First-principles data

1. Ge3Si5 (space group Cmm2), neutral Si vacancy (site 3 of 3), 32-atom cell: optB86b-vdW calculated energy of the lowest unoccupied state relative to the highest occupied state 0.000 eV
2. lanthanum sesquioxide (space group P6/mmm), N_O, +2% biaxial strain in the (0001) plane, 1/18 doping: DFT-PBEsol (remark: doubtful) maximum local spin moment 0.267 μ_B
3. AuCdSn2 (space group P-3m1), (10-10) surface, 7.8 Å film: DFT-PBE calculated band gap 0.0 eV
4. fcc iridium, (110) face, 8.1 Å slab: DFT-r2SCAN work function Φ 4.9 eV; vs expt.: work function 5.42 eV (fcc, single crystal, (110) face, field emission retarding potential)
5. Si8VW3 (space group Immm), (010) face, 3.9 Å slab: SevenNet-0 (machine-learned potential) surface formation energy 1.5 J/m²
6. HfOSi (space group P4/nmm), (100) face, 4.9 Å slab: rev-vdW-DF2 calculated band gap 0.0 eV
7. Ga2Al2As3Sb (space group Pmm2): PBE+D3(BJ) (remark: doubtful: it includes the strain energy of another functional's geometry) formation energy from the elements -0.3 eV atom⁻¹
8. zinc orthosilicate-II, Sb_Si, sublattice concentration 1/4: DFT-PBEsol lattice parameter along the a axis 7.086 Å, unit-cell edge length c 6.634 Å, ⟨d⟩ from the doped site to its 4 NNs 1.978 Å, ΔV/V (per-atom volumes) 5.139 %
9. TiTaS2 (space group Imm2): PET-MAD-S 1.6 (machine-learned potential) compression modulus 157 GPa
10. C40 tantalum disilicide: DFT-r2SCAN density of states within about 0.2 eV of the Fermi energy 0.341 states/eV per atom
11. ordered Na2Si0.5Ge0.5O3 (space group Cm): MACE-MPA-0 (machine-learned potential) mean atomic volume 14 Å3/atom
12. tolbachite (copper dichloride), freestanding sheet, 2 ML: r2SCAN+D3(BJ) conduction band minimum below the vacuum level 6.4 eV
13. MgZn2O3 (space group P3m1), neutral O vacancy (site 6 of 6), 36-atom cell, from the pure elements: PBE+D3(BJ) (remark: doubtful: it includes the strain energy of another functional's geometry) formation energy E_f 3.6 eV
14. ordered Sb2Se0.5Te2.5 (space group C2/m), freestanding sheet, 1L: r2SCAN+rVV10 conduction band minimum below the vacuum level 4.3 eV
15. K2NaCl3 (space group P-3m1), Se substituting for Cl (next to 6 K), under +1.5% of biaxial strain in the (0001) plane ({111} on the underlying cubic axes), 8.33% Se: PBE0 calculated maximum bandgap in the neighbourhood of the Fermi energy 4.128 eV, calculated energy of the lowest unoccupied state relative to the highest occupied state 0.000 eV, net μ_spin per cell 1 μ_B, maximum local spin moment 0.537 μ_B
16. SeSn3Te2 (space group P-3m1), (10-10) face, 11.3 Å slab: DFT-PBE (remark: doubtful: it includes the strain energy of another functional's geometry) surface formation energy 0.3 J/m²
17. MoReS4 (space group C2/m), freestanding sheet, 1L: PBE+D3(BJ) cleavage energy Ecl 0.6 J/m²
18. Ni2Rh3Ru (space group C2/m): DFT-PBEsol lattice parameter along the a axis 4.558 Å, lattice parameter b 7.834 Å, unit-cell edge length c 4.492 Å, crystallographic density Dx 11.61 g/cm³, nearest-neighbor distance averaged over all atoms 2.575 Å, β angle of the conventional unit cell 109.9 °
19. MgZnO2 (space group P3m1), (11-20) surface, 9.8 Å film: SevenNet-0+D3(BJ) (machine-learned potential) surface formation energy 1.5 J/m²
20. HfSTe (space group P3m1): rev-vdW-DF2 density of states within about 0.2 eV of the Fermi energy 0.167 states/eV per atom, ⟨vF⟩ 3.466 10⁵ m/s
21. ordered InSb0.5As0.5 (space group P-4m2), neutral v_Sb, (001)-oriented, in-plane biaxial strain of +2%, supercell size 32 atoms: HSEsol (remark: doubtful: the step to a band edge, which was taken from another method's bands, may not hold here) calculated energy of the lowest unoccupied state relative to the highest occupied state 0.000 eV
22. Cs2CrFeCl6 (space group C2/m): SevenNet-l3i5 (machine-learned potential) compression modulus 20 GPa
23. ordered Ge0.5Si0.5O2 (space group Cmmm), (100) face, 15.2 Å slab: PBEsol+D3 calculated band gap 2.9 eV
24. In3PSb2 (space group Pmm2): DFT-r2SCAN crystallographic density Dx 5.382 g/cm³, nearest-neighbor distance averaged over all atoms 2.686 Å, lattice parameter along the a axis 4.478 Å, lattice parameter b 13.48 Å, unit-cell edge length c 6.329 Å, mean interatomic distance between antimony and its 4 nearest neighbouring atoms 2.815 Å